Simulation summary

[PBE] Ga4Au2Fe6Dy in Immm: formation energy per atom = -0.20 eV atom⁻¹
[PET-MAD-S 1.6 (machine-learned potential)] TiMoCSi in R3m: formation energy per atom = -0.52 eV atom⁻¹
[revPBE] m-hafnium oxide (remark: doubtful: it includes the strain energy of another functional's geometry): formation energy per atom = -3.37 eV atom⁻¹; vs experiment: formation enthalpy -1144.7 kJ/mol (monoclinic, 298 K)
[PBE] GaAg4Mn2Si in R-3m: formation energy per atom = 0.20 eV atom⁻¹